Calculated properties

Task: estimate the r2SCAN result for tetragonal intermetallic Hf2MoZn [No. 123].
Answer: ε″ (interband, 3 eV) 23 and ε″ (interband, 5 eV) 7.7

Q: What does r2SCAN give for tetragonal intermetallic TiRuIr2 [No. 123]?
A: The bare conduction-electron plasma energy Ep is 6.90 eV, the position of the lowest plasmon resonance is 12.39 eV, the total solar absorptance of an opaque surface is 33 %, the fraction of daylight transmitted by a 10-nm-thick film is 10 %, the spectral extent of optical hyperbolicity is 0.00 eV and the average imaginary part of the interband relative permittivity (800–2500 nm) is 43.